rev-vdW-DF2 predicts that cubic CrSe2 (No. 205) has a magnetization M of 0.70 μB per atom.